DFT results

Within PBEsol, cubic MoRhCoCu [F-43m, cubic] (remark: not the ground state) is found to have a density of states within about 0.2 eV of the Fermi energy of 0.867 states/eV per atom, an avg. Fermi velocity vF of 1.810 10⁵ m/s, a spin polarization near the Fermi level of 42.03 %, a C11 of 220.1 GPa, a C12 of 260.6 GPa and a C44 of 104.2 GPa.

Within HSE06, trigonal In3BP3As [P3m1, trigonal] is found to have a density of states within about 0.2 eV of the Fermi energy of 0.026 states/eV per atom.

Within WC, CsCl-type MnPd (-2% equibiaxial strain in (111)) (remark: not the ground state) is found to have a density of states within about 0.2 eV of the Fermi energy of 0.599 states/eV per atom, a spin polarization near the Fermi level of -56.11 %, a largest local spin magnetic moment μ_spin of 3.745 μB, an energy difference ΔE with respect to the unstrained lattice of 12.19 meV atom⁻¹ and a mean in-plane stress (negative in compression) of -6.616 GPa. When unstrained MnPd (P4/mmm) is measured, the ordered moment is 4.4 μB (for Mn, neutron diffraction).

Within HSE06, tetragonal Ni4AgAl5 [P4/mmm, tetragonal] (remark: doubtful) is found to have a density of states within about 0.2 eV of the Fermi energy of 0.235 states/eV per atom.

orthorhombic W2Co3PtNi2 [Pmm2, orthorhombic] (+1.5% axial strain along [001] at fixed cross-section) was studied in N12, where its density of states within about 0.2 eV of the Fermi energy equals 0.817 states/eV per atom, its energy difference ΔE with respect to the unstrained lattice equals 2.849 meV atom⁻¹ and its σ (uniaxial, tension positive) equals 5.582 GPa.

trigonal Ti3Ta3C4 [P3m1, trigonal] was studied in HSE06, where its density of states within about 0.2 eV of the Fermi energy equals 0.445 states/eV per atom.

Within LDA, orthorhombic ZrNiAs [Cmcm, orthorhombic] (-1.6% equibiaxial strain in (001)) is found to have a density of states within about 0.2 eV of the Fermi energy of 0.713 states/eV per atom.

tetragonal MnFe3Co3Pt [P4mm, tetragonal] (-2% equibiaxial strain in (001)) was studied in LDA (remark: not the ground state; doubtful), where its density of states within about 0.2 eV of the Fermi energy equals 1.157 states/eV per atom, its spin polarization near the Fermi level equals 20.64 %, its largest local spin magnetic moment μ_spin equals 2.257 μB, its MAE per atom (> 0 for easy axis) equals 0.301 meV atom⁻¹, its K_MCA (> 0 for an easy axis) equals 4.649 MJ/m³ and its M_orb for the most magnetic atomic species equals 0.086 μB.

Within HISS, tetragonal FePt2Ni [P4/mmm, tetragonal] (+1.5% biaxial strain in (001), no Poisson relaxation) is found to have a density of states within about 0.2 eV of the Fermi energy of 0.203 states/eV per atom, a spin polarization near the Fermi level of -31.20 % and a largest local spin magnetic moment μ_spin of 3.772 μB.

Within r²SCAN+D3(BJ)-ATM, orthorhombic tantalum disulfide [Fmm2, orthorhombic] (using the TaSe2 cell parameters) is found to have a density of states within about 0.2 eV of the Fermi energy of 0.876 states/eV per atom and an avg. Fermi velocity vF of 2.229 10⁵ m/s.

Within PBEsol, monoclinic chromium monosilicide [P21/c, monoclinic] (-3% strain applied along the [100] axis) is found to have a density of states within about 0.2 eV of the Fermi energy of 0.635 states/eV per atom, an energy difference ΔE with respect to the unstrained lattice of 13.04 meV atom⁻¹ and a σ (uniaxial, tension positive) of -12.16 GPa.

Within r²SCAN, tetragonal aluminum(I) oxide [I41/amd, tetragonal] is found to have a density of states within about 0.2 eV of the Fermi energy of 0.042 states/eV per atom.